DFT results

CaPdIn2 in #63, r2SCAN cell and atomic positions, with b > c > a by LAK + Boltzmann transport with a constant mean free path (remark: not checked against measurements) -> three-axis average of the transverse orbital MR at a field-mean free path product of 100 T nm 2.6 %, three-axis average of the transverse orbital MR at a field-mean free path product of 1000 T nm 55 %, orbital contribution to the longitudinal magnetoresistance at Bλ = 100 T nm, averaged over x, y and z 0.92 %, orbital contribution to the longitudinal magnetoresistance at Bλ = 1000 T nm, averaged over x, y and z 21 %
β-Si3N4(0001) surface terminated with 6.0 NH2 and 6.0 NH per nm², band of the bend of NH bonded to two Si (mixed with the antisymmetric Si-N stretch of NH bonded to two Si; the 2nd highest in wavenumber of 3 such; one mode per cell) at the reacting site after the step Mo(CO)6 → Mo(CO)5* + CO, 1.5 nm² surface cell by DFT (PBEsol) (remark: such values missed their lab check in r2SCAN+rVV10; the product may have lower forms) -> wave number (harmonic) 1127 cm^-1
gas-phase dissociation Mo(NtBu)F2 → Mo(NtBu)F + F by ωB97M-V//ωB97X-D3(BJ) (remark: not checked against measurements) -> ΔE_diss(0 K) 5.37 eV
the gas-phase reaction Ag(iPr-amd) + H2O → Ag(OH) + HiPr-amd, iPr-amd: N,N'-diisopropylacetamidinato by PBE0-D3(BJ) -> modulus of the imaginary harmonic frequency of the transition structure 704 cm^-1, d(O-H) of the breaking bond in the transition state 1.159 Å, d(Ag-N) of the breaking bond in the transition state 2.979 Å, internuclear distance of the partially formed N-H bond in the activated complex 1.357 Å, internuclear distance of the partially formed Ag-O bond in the activated complex 2.221 Å
SrZnSi in #194, at the r2SCAN equilibrium geometry by PBEsol + Boltzmann transport with a constant mean free path (remark: not checked against measurements) -> three-axis average of the transverse orbital MR at a field-mean free path product of 100 T nm 1.6 %, three-axis average of the transverse orbital MR at a field-mean free path product of 1000 T nm 61 %, orbital contribution to the longitudinal magnetoresistance at Bλ = 100 T nm, averaged over x, y and z 0.068 %, orbital contribution to the longitudinal magnetoresistance at Bλ = 1000 T nm, averaged over x, y and z 1.6 %
gas-phase reaction ZrCl(OiPr)3 → Zr(OiPr)3 + Cl by PBE0-D3(BJ) (remark: not checked against measurements) -> BDE_298 504.6 kJ/mol, reaction entropy at 298 K and 1 bar 157 J/(mol K)
HfO2:Sr (Pca2₁, 3.12% cation-site substitution, 1.56% of O sites vacant for charge balance), (001) epitaxial film, biaxial strain of -3%, alloy modelled by one Hf31SrO63 SQS, spatially uniform switching by oxygen transit through the metal planes, via Pbcm by HSE06 on r²SCAN+rVV10 geometries (remark: not checked against measurements) -> activation barrier for ferroelectric switching 137.8 meV per formula unit
(0001) face of bare ruthenium, ordered monolayer of the thiol C8H18S (R-SH → RS* + ½ H2, R = octyl), 4.54 molecules/nm², 2 per cell by optB88-vdW on rev-vdW-DF2 geometries (remark: not checked against measurements; noisy by about 0.05 eV) -> work function of the bare surface 5.32 eV
Cl in place of one Co atom 1.9 Å below the Co/Si-terminated CoSi2(110) surface by rev-vdW-DF2 (remark: metastable, as the impurity lies over 1 eV lower away from the site) -> vertical position of Cl above the clean surface's outermost atoms -1.52 Å, off-site displacement of Cl 0.40 Å, r(Cl–nearest Si) 2.63 Å, Cl Bader charge -0.75 e, greatest distance moved by a host atom 0.83 Å
PH3 adsorbed on bare MgO(100), coverage 0.71 per nm², intact by HSE06-D3//r²SCAN+rVV10 (remark: not checked against measurements) -> adsorption energy, defined as E(adsorbate/surface) − E(surface) − E(free adsorbate) -0.48 eV
surface decomposition of SiClF3* to SiF3* + Cl* on the Si termination of NbSi2(10-12) by harmonic transition-state theory on optB88-vdW//rev-vdW-DF2 (remark: the same calculation in rev-vdW-DF2 missed its lab check on barriers) -> log10(k_1/s⁻¹), forward step, T = 200 °C 6.9, log10(k_1/s⁻¹), forward step, T = 300 °C 7.8, log10(k_1/s⁻¹), forward step, T = 400 °C 8.4, log10 of the site-normalized backward rate constant in s⁻¹ at unit coverages, 300 °C 0.5, log10 of the reactive sticking coefficient at 300 °C -5.1
amorphous SiO2 dried to 1.4 free OH per nm², with strained Si atoms exposed, reaction O-H* + PCl3 → O-PCl2* + HCl, surface cell area 1.45 nm² by optB88-vdW//r²SCAN+rVV10 (remark: r2SCAN+rVV10 missed its lab check on barriers; one patch of a glass that a learned potential made; the slab has a lower form) -> reaction barrier from the adsorbed state 1.28 eV, TS energy relative to separated reactants 0.52 eV
gas-phase ion-pair formation e⁻ + Hf(OtBu)3 → Hf(OtBu)2⁺ + OtBu⁻ + e⁻ by r²SCAN-D4//ωB97X-D3(BJ) (remark: not checked against measurements) -> E_th (thermochemical, 0 K) 9.06 eV
(100)-oriented 180° domain boundary in polar orthorhombic HfO2, space group Pca2_1, at -3% biaxial strain transverse to the polar axis, keeping the tetragonal pattern with the polar layers in register by HSE06 on r²SCAN+rVV10 geometries (remark: not checked against measurements) -> calculated bandgap (of a single domain, on the supercell's k-mesh) 6.04 eV, calculated bandgap (with the walls, on the supercell's k-mesh) 5.92 eV, ΔE_VBM relative to a single domain 0.03 eV, change in conduction band minimum from the single-domain value -0.09 eV
IrAl in #221 by RPBE on rescaled r²SCAN geometries (remark: not checked against measurements) -> area-normalised bulk conductance in the ballistic limit ([100] direction, 300 K) 0.345 ×10¹⁵ S/m²
free-standing α-Al2O3(11-20) slab (corundum, R-3c) with 6 cation layers, indices defined for lattice constants 4.8, 4.8, 13.0 Å, nothing adsorbed by r²SCAN+rVV10 (remark: not checked against measurements; the k-mesh can miss a band edge) -> ionisation potential averaged over the two faces 7.27 eV, electron affinity averaged over both surfaces 3.23 eV, calculated bandgap (counting any surface states) 4.04 eV
amorphous 2:2:1 indium-gallium-zinc oxide, Ga atom (bonded to 4 O; 3.79 Å from the defect) at interstitial H (charge +1; as a hydroxyl; nearest metals Zn at 2.4 Å, Zn at 2.4 Å, In at 2.7 Å, In at 3.4 Å and Ga at 3.5 Å) by DFT (r2SCAN) (remark: not checked against measurements; a learned potential made the glass; without the cell's charged background, about 0.2 eV higher per unit of positive charge; with the core hole its sign may differ) -> initial-state Ga 1s core-level binding energy shift relative to the Ga average in the defect-free film 0.11 eV, Ga 1s binding energy shift in the initial-state approximation, relative to the same atom without the defect 0.07 eV
bare Co(0001), O atom (bonded to H and C; donating an H bond to O) of intact adsorbed acetylacetone (enol), coverage 1.19 per nm² by RPBE ΔSCF on r²SCAN+rVV10 geometries (remark: not checked against measurements) -> core-level O 1s binding-energy shift (relative to O bonded to H and C in gaseous Hacac, after adding the adsorbate-free surface's work function) -1.53 eV
Hf(0001) surface by r²SCAN+rVV10 (remark: the slab's magnetism may be an artefact) -> electron work function 4.34 eV
bare, unpassivated (110) NiAl, C atom (bonded to 3 H and Zn; one of 2 alike) of intact adsorbed ZnMe2, surface concentration Γ = 1.08 nm⁻² by r²SCAN on r²SCAN+rVV10 geometries (remark: at best metastable, as a reacted form is lower) -> initial-state Bader charge of C (no core hole) -0.40 e, Bader charge of C with the core hole (hole charge included) -1.22 e, increase in the adsorbate's Bader electron population with the core hole (an overestimate of the charge transfer) 0.47
low-density amorphous structure of InGaZnO4 at 5.24 grams per cubic centimetre, Zn atom (neighbours O at 1.89, 1.93, 2.16 and 2.24 Å; nearest metal Ga at 2.70 Å; 2.95 Å from the defect) at an O vacancy (charge +2; the missing O was bonded to 1 In, 1 Ga and 1 Zn; nearest metals In at 2.5 Å, Zn at 2.7 Å, Ga at 2.8 Å, Zn at 3.0 Å and In at 3.1 Å) by DFT (r2SCAN) (remark: such values missed their lab check; a learned potential made the glass) -> ⁶⁷Zn quadrupole coupling constant (C_Q) -34.7 MHz, quadrupolar asymmetry parameter η_Q 0.77
w-Zn0.67Mg0.33O with 12.5% Al and 6.25% compensating vacancies on the cation sublattice, fully relaxed, single Zn23Mg16Al6O48 SQS by DFT (PBEsol) (remark: not checked against measurements) -> lattice constant a 3.231 Å, lattice constant c 5.108 Å
Mo in place of one Sc atom 4.9 Å below the Al/Sc-terminated Al3Sc(111) surface by RPBE on rescaled rev-vdW-DF2 geometries (remark: the same calculation in rev-vdW-DF2 missed its lab check on pure metals) -> substitutional energy of Mo at the Sc site (μ_Mo and μ_Sc from the pure solids) 1.32 eV
SiF2 on the Si-terminated IrSi(011) surface (axes b < a < c) by r²SCAN+rVV10//rev-vdW-DF2 (remark: the same calculation in rev-vdW-DF2 missed its lab check on binding energies) -> ΔG_ads (harmonic approximation, 200 °C, 10 Pa) -2.11 eV, ΔG_ads (harmonic approximation, 300 °C, 10 Pa) -1.85 eV, ΔG_ads (harmonic approximation, 400 °C, 10 Pa) -1.59 eV